Relaxed structures from a DFT study of Si on Ge's site at the Lomer edge dislocation in Ge (Fd-3m)

They can include metastable forms and reference structures, such as a clean host or a free molecule. Learned potentials proposed many of the starting structures, and made any amorphous part.

The defect in the dipole's cell (Ge559Si, charge +2), relaxed in r2SCAN:
560
Lattice="19.962 -20.1924 -2.0262 19.9653 20.1924 1.9898 0 0 16.0607" pbc="T T T"
Ge 20.051 -18.036 -0.018
Ge 22.155 -16.592 -0.022
Ge 18.174 -16.547 -0.02
Ge 20.499 -12.271 -0.021
Ge 24.506 -12.272 -0.024
Ge 16.6 -12.206 -0.017
Ge 12.658 -12.089 -0.019
Ge 10.647 -10.764 -0.01
Ge 14.668 -10.77 -0.019
Ge 18.572 -10.789 -0.018
Ge 22.506 -10.819 -0.024
Ge 26.572 -10.846 -0.025
Ge 8.639 -6.779 -0.006
Ge 12.639 -6.777 -0.013
Ge 16.522 -6.611 -0.017
Ge 20.401 -6.487 -0.023
Ge 24.434 -6.447 -0.026
Ge 28.562 -6.304 -0.026
Ge 32.66 -6.306 -0.028
Ge 10.64 -5.484 -0.007
Ge 6.771 -5.274 -0.005
Ge 14.51 -5.271 -0.011
Ge 18.362 -5.055 -0.019
Ge 22.343 -5.027 -0.023
Ge 26.405 -4.95 -0.026
Ge 34.815 -4.953 -0.03
Ge 30.611 -4.771 -0.028
Ge 9.391 -1.321 -0.008
Ge 11.884 -1.321 -0.005
Ge 5.633 -0.828 -0.002
Ge 15.643 -0.827 -0.015
Ge 1.604 -0.749 0.001
Ge 19.681 -0.747 -0.019
Ge 23.73 -0.687 -0.023
Ge 37.493 -0.689 -0.034
Ge 27.839 -0.542 -0.029
Ge 33.39 -0.542 -0.034
Ge 19.683 -19.443 1.99
Ge 22.34 -15.159 1.987
Ge 18.364 -15.131 1.989
Ge 20.401 -13.697 1.986
Ge 24.428 -13.739 1.983
Ge 16.528 -13.577 1.991
Ge 10.641 -9.428 1.997
Ge 14.666 -9.428 1.989
Ge 18.572 -9.396 1.989
Ge 22.508 -9.366 1.983
Ge 26.575 -9.341 1.982
Ge 30.609 -9.334 1.98
Ge 8.625 -8.11 2.002
Ge 12.661 -8.109 1.996
Ge 16.597 -7.983 1.991
Ge 20.499 -7.914 1.986
Ge 24.507 -7.915 1.983
Ge 28.585 -7.823 1.981
Ge 10.638 -4.183 2
Ge 6.862 -3.913 2.003
Ge 14.414 -3.911 1.996
Ge 18.167 -3.639 1.987
Ge 22.158 -3.593 1.983
Ge 26.276 -3.486 1.98
Ge 34.948 -3.489 1.976
Ge 30.614 -3.234 1.979
Ge 8.864 -2.609 1.999
Ge 12.412 -2.609 2.003
Ge 5.185 -2.225 2.006
Ge 16.094 -2.222 1.994
Ge 20.051 -2.153 1.99
Ge 24.077 -2.104 1.986
Ge 37.145 -2.106 1.973
Ge 28.248 -1.959 1.98
Ge 32.978 -1.96 1.975
Ge 8.273 1.965 2.003
Ge 13.007 1.964 1.997
Ge 4.107 2.108 2.006
Ge 17.177 2.106 1.993
Ge 21.202 2.153 1.989
Ge 25.16 2.224 1.985
Ge 36.066 2.226 1.973
Ge 28.841 2.611 1.975
Ge 32.388 2.611 1.979
Ge 10.638 3.236 2
Ge 6.303 3.493 2.002
Ge 14.979 3.489 1.998
Ge 19.096 3.595 1.996
Ge 23.087 3.64 1.993
Ge 26.839 3.914 1.982
Ge 34.391 3.914 1.975
Ge 30.615 4.186 1.968
Ge 8.621 7.826 2
Ge 12.668 7.824 1.998
Ge 16.746 7.916 1.997
Ge 20.754 7.915 1.993
Ge 24.654 7.981 1.987
Ge 28.597 8.101 1.976
Ge 10.644 9.335 1.999
Ge 14.678 9.343 1.997
Ge 18.745 9.367 1.996
Ge 22.681 9.397 1.99
Ge 26.589 9.419 1.984
Ge 24.725 13.577 1.988
Ge 16.824 13.74 1.996
Ge 20.851 13.699 1.993
Ge 22.889 15.131 1.991
Ge 18.912 15.16 1.993
Ge 20.051 -18.036 3.998
Ge 22.155 -16.592 3.994
Ge 18.174 -16.547 3.995
Ge 20.5 -12.271 3.995
Ge 24.506 -12.271 3.991
Ge 16.6 -12.207 3.998
Ge 12.662 -12.083 4.001
Ge 10.647 -10.764 4.006
Ge 14.672 -10.765 3.999
Ge 18.572 -10.79 3.997
Ge 22.507 -10.818 3.991
Ge 26.572 -10.846 3.99
Ge 8.639 -6.78 4.009
Ge 12.639 -6.778 4.003
Ge 16.52 -6.613 3.998
Ge 20.401 -6.487 3.992
Ge 24.434 -6.446 3.989
Ge 28.562 -6.303 3.989
Ge 32.66 -6.305 3.986
Ge 10.64 -5.486 4.008
Ge 6.771 -5.274 4.01
Ge 14.51 -5.272 4.004
Ge 18.361 -5.057 3.996
Ge 22.343 -5.027 3.992
Ge 34.815 -4.952 3.984
Ge 26.406 -4.949 3.989
Ge 30.611 -4.77 3.987
Ge 9.391 -1.321 4.007
Ge 11.884 -1.321 4.01
Ge 5.633 -0.828 4.013
Ge 15.643 -0.827 4
Ge 1.604 -0.749 4.016
Ge 19.681 -0.747 3.996
Ge 23.73 -0.688 3.992
Ge 37.493 -0.689 3.981
Ge 27.838 -0.546 3.989
Ge 33.391 -0.546 3.984
Ge 7.861 0.549 4.011
Ge 13.416 0.548 4.005
Ge 3.759 0.69 4.014
Ge 17.525 0.689 4.002
Ge 21.573 0.748 3.998
Ge 25.611 0.829 3.994
Ge 35.619 0.83 3.981
Ge 29.369 1.324 3.984
Ge 31.861 1.324 3.987
Ge 10.642 4.772 4.007
Ge 6.437 4.955 4.01
Ge 14.848 4.952 4.005
Ge 18.91 5.029 4.002
Ge 22.891 5.056 3.998
Ge 26.743 5.273 3.989
Ge 34.482 5.275 3.984
Ge 30.613 5.484 3.981
Ge 8.592 6.307 4.008
Ge 12.691 6.305 4.006
Ge 16.82 6.448 4.005
Ge 20.852 6.488 4.002
Ge 24.731 6.611 3.995
Ge 28.615 6.778 3.99
Ge 32.614 6.779 3.983
Ge 14.681 10.847 4.005
Ge 18.746 10.82 4.003
Ge 22.68 10.791 3.997
Ge 26.583 10.761 3.992
Ge 24.655 12.205 3.994
Ge 16.747 12.273 4.004
Ge 20.753 12.272 4
Ge 12.669 12.367 4.005
Ge 23.078 16.547 4
Ge 19.097 16.593 4.001
Ge 21.201 18.036 3.998
Ge 19.683 -19.443 6.005
Ge 22.34 -15.159 6.002
Ge 18.364 -15.131 6.004
Ge 20.401 -13.697 6.001
Ge 24.428 -13.739 5.999
Ge 16.528 -13.577 6.006
Ge 10.641 -9.428 6.013
Ge 14.666 -9.428 6.009
Ge 18.572 -9.396 6.004
Ge 22.508 -9.366 5.999
Ge 26.575 -9.341 5.997
Ge 30.609 -9.334 5.996
Ge 8.625 -8.11 6.018
Ge 12.661 -8.109 6.012
Ge 16.597 -7.983 6.008
Ge 20.499 -7.914 6.001
Ge 24.508 -7.914 5.998
Ge 28.585 -7.823 5.996
Ge 10.638 -4.183 6.014
Ge 6.862 -3.913 6.017
Ge 14.414 -3.912 6.011
Ge 18.167 -3.639 6.001
Ge 22.158 -3.593 5.998
Ge 26.275 -3.487 5.996
Ge 34.949 -3.491 5.992
Ge 30.615 -3.235 5.995
Ge 8.864 -2.609 6.014
Ge 12.412 -2.609 6.018
Ge 5.185 -2.225 6.021
Ge 16.094 -2.222 6.009
Ge 20.051 -2.153 6.005
Ge 24.077 -2.104 6.001
Ge 37.145 -2.107 5.988
Ge 28.247 -1.962 5.997
Ge 32.979 -1.963 5.992
Ge 8.273 1.965 6.018
Ge 13.007 1.964 6.012
Ge 4.107 2.108 6.021
Ge 17.177 2.106 6.008
Ge 21.202 2.153 6.004
Ge 25.16 2.223 6
Ge 36.067 2.226 5.989
Ge 28.841 2.611 5.991
Ge 32.389 2.611 5.995
Ge 10.638 3.236 6.015
Ge 6.303 3.492 6.017
Ge 14.979 3.489 6.013
Ge 19.096 3.595 6.011
Ge 23.086 3.64 6.008
Ge 26.839 3.913 5.998
Ge 34.391 3.914 5.991
Ge 30.615 4.185 5.994
Ge 8.621 7.827 6.016
Ge 12.668 7.825 6.014
Ge 16.746 7.916 6.012
Ge 20.754 7.915 6.009
Ge 24.654 7.981 6.002
Ge 28.592 8.108 5.997
Ge 10.644 9.336 6.014
Ge 14.678 9.343 6.013
Ge 18.745 9.367 6.011
Ge 22.681 9.397 6.005
Ge 26.586 9.424 6.003
Ge 24.727 13.575 6.003
Ge 16.824 13.741 6.011
Ge 20.851 13.699 6.008
Ge 22.89 15.129 6.006
Ge 18.912 15.16 6.008
Ge 20.051 -18.036 8.013
Ge 22.155 -16.592 8.009
Ge 18.174 -16.547 8.01
Ge 20.499 -12.271 8.01
Ge 24.506 -12.272 8.006
Ge 16.6 -12.206 8.013
Ge 12.658 -12.089 8.021
Ge 10.647 -10.764 8.022
Ge 14.668 -10.769 8.018
Ge 18.572 -10.789 8.012
Ge 22.506 -10.818 8.007
Ge 26.572 -10.846 8.005
Ge 8.639 -6.779 8.024
Ge 12.639 -6.777 8.018
Ge 16.522 -6.611 8.013
Ge 20.401 -6.487 8.007
Ge 24.434 -6.446 8.005
Ge 28.562 -6.303 8.004
Ge 32.66 -6.305 8.002
Ge 10.64 -5.484 8.023
Ge 6.771 -5.274 8.025
Ge 14.511 -5.271 8.02
Ge 18.362 -5.055 8.011
Ge 22.343 -5.027 8.007
Ge 34.814 -4.952 8.001
Ge 26.406 -4.949 8.005
Ge 30.611 -4.77 8.003
Ge 9.391 -1.321 8.022
Ge 11.884 -1.321 8.025
Ge 5.633 -0.828 8.028
Ge 15.643 -0.827 8.015
Ge 1.604 -0.749 8.03
Ge 19.681 -0.747 8.011
Ge 23.73 -0.688 8.008
Ge 37.493 -0.689 7.996
Ge 27.838 -0.546 8.005
Ge 33.391 -0.546 7.999
Ge 7.861 0.549 8.026
Ge 13.416 0.548 8.02
Ge 3.759 0.69 8.029
Ge 17.525 0.689 8.017
Ge 21.573 0.747 8.014
Ge 25.611 0.829 8.009
Ge 35.619 0.83 7.996
Ge 29.369 1.324 7.999
Ge 31.861 1.324 8.002
Ge 10.642 4.772 8.022
Ge 6.437 4.955 8.025
Ge 14.848 4.952 8.02
Ge 18.91 5.029 8.017
Ge 22.891 5.056 8.013
Ge 26.743 5.273 8.005
Ge 34.482 5.275 8
Ge 30.613 5.485 8.006
Ge 8.592 6.307 8.023
Ge 12.691 6.305 8.021
Ge 16.82 6.448 8.02
Ge 20.852 6.488 8.017
Ge 24.731 6.612 8.01
Ge 28.615 6.778 8.006
Ge 32.614 6.779 8
Ge 14.68 10.848 8.02
Ge 18.746 10.82 8.019
Ge 22.68 10.791 8.013
Ge 26.583 10.761 8.012
Ge 24.655 12.205 8.012
Ge 16.746 12.274 8.019
Ge 20.753 12.272 8.015
Ge 12.669 12.368 8.021
Ge 23.078 16.547 8.014
Ge 19.097 16.593 8.016
Ge 21.202 18.036 8.012
Ge 19.682 -19.443 10.02
Ge 22.34 -15.159 10.017
Ge 18.363 -15.131 10.019
Ge 20.401 -13.698 10.017
Ge 24.428 -13.739 10.014
Ge 16.529 -13.576 10.021
Ge 10.641 -9.428 10.028
Ge 14.668 -9.425 10.021
Ge 18.572 -9.396 10.019
Ge 22.508 -9.366 10.014
Ge 26.575 -9.341 10.013
Ge 30.609 -9.334 10.011
Ge 8.625 -8.109 10.033
Ge 12.662 -8.108 10.027
Ge 16.599 -7.981 10.022
Ge 20.5 -7.914 10.016
Ge 24.508 -7.914 10.013
Ge 28.585 -7.823 10.011
Ge 10.638 -4.183 10.03
Ge 6.862 -3.912 10.033
Ge 14.414 -3.911 10.026
Ge 18.167 -3.639 10.017
Ge 22.158 -3.593 10.014
Ge 26.276 -3.485 10.013
Ge 34.948 -3.489 10.009
Ge 30.615 -3.233 10.011
Ge 8.864 -2.609 10.029
Ge 12.412 -2.609 10.033
Ge 5.185 -2.225 10.036
Ge 16.094 -2.222 10.024
Ge 20.052 -2.152 10.021
Ge 24.077 -2.104 10.016
Ge 37.145 -2.106 10.004
Ge 28.248 -1.959 10.015
Ge 32.978 -1.96 10.009
Ge 8.273 1.965 10.033
Ge 13.007 1.964 10.027
Ge 4.107 2.108 10.037
Ge 17.177 2.106 10.024
Ge 21.202 2.153 10.019
Ge 25.16 2.224 10.015
Ge 36.066 2.226 10.004
Ge 28.841 2.612 10.006
Ge 32.388 2.612 10.01
Ge 10.638 3.236 10.03
Ge 6.303 3.493 10.032
Ge 14.979 3.489 10.029
Ge 19.097 3.595 10.026
Ge 23.087 3.64 10.023
Ge 26.839 3.914 10.014
Ge 34.391 3.915 10.008
Ge 30.615 4.186 10.02
Ge 8.621 7.827 10.031
Ge 12.668 7.825 10.029
Ge 16.746 7.916 10.027
Ge 20.754 7.915 10.024
Ge 24.654 7.982 10.017
Ge 28.597 8.102 10.017
Ge 10.644 9.336 10.029
Ge 14.678 9.343 10.028
Ge 18.745 9.367 10.026
Ge 22.681 9.398 10.02
Ge 26.589 9.42 10.021
Ge 24.725 13.578 10.018
Ge 16.824 13.741 10.027
Ge 20.851 13.699 10.024
Ge 22.889 15.131 10.021
Ge 18.912 15.16 10.023
Ge 20.048 -18.036 12.028
Ge 22.153 -16.592 12.024
Ge 18.17 -16.547 12.026
Ge 20.5 -12.271 12.025
Ge 24.506 -12.272 12.022
Ge 16.601 -12.206 12.029
Ge 12.664 -12.082 12.031
Ge 10.647 -10.765 12.036
Ge 14.673 -10.764 12.03
Ge 18.573 -10.789 12.027
Ge 22.507 -10.818 12.022
Ge 26.572 -10.846 12.02
Ge 8.638 -6.778 12.04
Ge 12.639 -6.777 12.033
Ge 16.522 -6.611 12.029
Ge 20.401 -6.487 12.022
Ge 24.434 -6.447 12.02
Ge 28.562 -6.304 12.019
Ge 32.66 -6.306 12.017
Ge 10.64 -5.484 12.038
Ge 6.771 -5.274 12.04
Ge 14.511 -5.271 12.035
Ge 18.362 -5.055 12.026
Ge 22.343 -5.027 12.023
Ge 34.815 -4.953 12.015
Ge 26.405 -4.95 12.02
Ge 30.611 -4.771 12.018
Ge 9.391 -1.321 12.037
Ge 11.884 -1.321 12.04
Ge 5.633 -0.828 12.044
Ge 15.643 -0.827 12.03
Ge 1.603 -0.749 12.046
Ge 19.681 -0.747 12.026
Ge 23.73 -0.687 12.023
Ge 37.493 -0.689 12.011
Ge 27.839 -0.542 12.023
Ge 33.39 -0.542 12.017
Ge 7.861 0.549 12.041
Ge 13.417 0.548 12.035
Ge 3.758 0.691 12.044
Ge 17.525 0.689 12.032
Ge 21.574 0.748 12.029
Ge 25.611 0.829 12.024
Ge 35.618 0.83 12.011
Ge 29.37 1.33 12.018
Ge 31.86 1.329 12.02
Ge 10.642 4.772 12.037
Ge 6.437 4.955 12.04
Ge 14.848 4.952 12.036
Ge 18.911 5.028 12.033
Ge 22.892 5.056 12.029
Ge 26.741 5.275 12.02
Ge 34.483 5.277 12.015
Ge 8.592 6.307 12.038
Ge 12.692 6.305 12.036
Ge 16.82 6.448 12.035
Ge 20.853 6.488 12.033
Ge 24.73 6.613 12.025
Ge 28.622 6.77 12.027
Ge 32.607 6.771 12.02
Ge 14.68 10.847 12.035
Ge 18.746 10.82 12.034
Ge 22.68 10.791 12.028
Ge 26.581 10.765 12.024
Ge 24.653 12.207 12.025
Ge 16.746 12.273 12.034
Ge 20.753 12.272 12.03
Ge 12.669 12.367 12.036
Ge 23.078 16.548 12.029
Ge 19.097 16.594 12.032
Ge 21.201 18.037 12.028
Ge 30.613 5.458 12.052
Ge 19.682 -19.443 14.035
Ge 22.34 -15.159 14.032
Ge 18.363 -15.131 14.034
Ge 20.401 -13.698 14.032
Ge 24.428 -13.739 14.029
Ge 16.529 -13.576 14.037
Ge 10.641 -9.427 14.042
Ge 14.668 -9.425 14.037
Ge 18.572 -9.396 14.035
Ge 22.508 -9.366 14.029
Ge 26.575 -9.341 14.028
Ge 30.609 -9.335 14.026
Ge 8.625 -8.109 14.048
Ge 12.662 -8.108 14.042
Ge 16.599 -7.981 14.038
Ge 20.499 -7.914 14.031
Ge 24.508 -7.915 14.028
Ge 28.585 -7.823 14.027
Ge 10.638 -4.183 14.045
Ge 6.862 -3.912 14.048
Ge 14.414 -3.911 14.041
Ge 18.167 -3.639 14.032
Ge 22.158 -3.593 14.029
Ge 26.275 -3.487 14.027
Ge 34.949 -3.491 14.023
Ge 30.615 -3.235 14.025
Ge 8.864 -2.609 14.044
Ge 12.412 -2.609 14.048
Ge 16.094 -2.222 14.039
Ge 20.052 -2.153 14.036
Ge 24.077 -2.104 14.031
Ge 37.145 -2.107 14.019
Ge 28.247 -1.962 14.028
Ge 32.979 -1.962 14.022
Ge 8.272 1.965 14.048
Ge 13.008 1.964 14.043
Ge 17.178 2.106 14.039
Ge 21.206 2.154 14.035
Ge 25.166 2.223 14.03
Ge 36.06 2.226 14.019
Ge 28.863 2.638 14.021
Ge 32.366 2.638 14.025
Ge 10.638 3.237 14.045
Ge 6.302 3.492 14.048
Ge 14.979 3.489 14.044
Ge 19.098 3.595 14.042
Ge 23.091 3.64 14.038
Ge 26.844 3.915 14.028
Ge 34.386 3.916 14.022
Si 30.615 4.171 14.024
Ge 8.621 7.826 14.046
Ge 12.668 7.825 14.044
Ge 16.746 7.916 14.042
Ge 20.754 7.915 14.039
Ge 24.653 7.982 14.032
Ge 28.591 8.109 14.027
Ge 10.644 9.336 14.045
Ge 14.678 9.343 14.043
Ge 18.745 9.367 14.041
Ge 22.68 9.398 14.036
Ge 26.585 9.425 14.033
Ge 24.725 13.577 14.033
Ge 16.824 13.74 14.042
Ge 20.851 13.699 14.039
Ge 22.889 15.131 14.036
Ge 18.912 15.16 14.039
Ge 5.185 -2.225 14.051
Ge 4.106 2.108 14.052
Ge 17.525 0.689 16.048
Ge 21.573 0.747 16.044
Ge 25.611 0.829 16.04
Ge 35.618 0.83 16.027
Ge 29.37 1.329 16.026
Ge 31.86 1.329 16.029
Ge 18.911 5.028 16.048
Ge 22.892 5.056 16.044
Ge 26.741 5.275 16.034
Ge 34.483 5.277 16.029
Ge 30.614 5.458 15.996
Ge 20.853 6.488 16.048
Ge 24.73 6.613 16.041
Ge 28.622 6.769 16.03
Ge 32.607 6.771 16.023
Ge 18.746 10.82 16.049
Ge 22.68 10.791 16.043
Ge 26.581 10.765 16.04
Ge 24.653 12.207 16.041
Ge 16.746 12.273 16.049
Ge 20.753 12.272 16.046
Ge 23.078 16.548 16.045
Ge 19.097 16.593 16.047
Ge 21.201 18.037 16.043
Ge 7.861 0.549 16.056
Ge 13.417 0.548 16.051
Ge 3.758 0.69 16.059
Ge 10.642 4.772 16.053
Ge 6.437 4.955 16.055
Ge 14.848 4.952 16.051
Ge 8.592 6.307 16.053
Ge 12.692 6.305 16.051
Ge 16.82 6.448 16.05
Ge 14.68 10.847 16.05
Ge 12.669 12.367 16.051
